Calculated properties

| compound | symmetry | case | functional | remark | surface energy [J/m2] |
|---|---|---|---|---|---|
| BaLa2Ni6B6C3 | I4/mmm | (112) surface, no spin | r2SCAN meta-GGA | - | 1.15 |
| monoclinic PaOI3(001) | #12 | - | r2SCAN+rVV10 | - | 0.10 |
| orthorhombic MnFe6Al(021) | #65 | - | r2SCAN meta-GGA | - | 2.53 |
| triclinic Bi23MoAs8Te24(101) | #1 | - | r2SCAN+rVV10 | perhaps lowered by a distortion | 0.33 |
| MgTaRuIr | F-43m | (111) surface | r2SCAN meta-GGA | - | 2.89 |
| tetragonal CuBO2(103) | #122 | - | r2SCAN+U | - | 0.66 |
| tetragonal PbCu15ZnGa8Al7Te32(111) | #81 | - | r2SCAN meta-GGA | may be polar | 0.44 |
| tetragonal NiPd3Be4(110) | #123 | without spin polarization | r2SCAN meta-GGA | - | 1.90 |
| cubic Tl2MgO4(310) | #227 | - | r2SCAN meta-GGA | - | 0.88 |
| monoclinic HgZnAs2P2(110) | #14 | - | r2SCAN meta-GGA | - | 0.39 |
| monoclinic Li2SrCaMgSiN4(100) | #11 | - | r2SCAN meta-GGA | - | 0.92 |
| double perovskite Pb2MgTeO6(2-1-13) | #148 | - | r2SCAN+rVV10 | - | 1.19 |
| SrPd4B | P6/mmm | (11-22) surface | r2SCAN meta-GGA | - | 1.32 |
| tetragonal YNiSn3(001) | #139 | without spin polarization | r2SCAN meta-GGA | - | 1.02 |
| AlSi4C4N | Cmc21 | (170) surface | r2SCAN meta-GGA | - | 2.67 |
| monoclinic ZnInAlSnN4(100) | #7 | - | r2SCAN meta-GGA | - | 1.82 |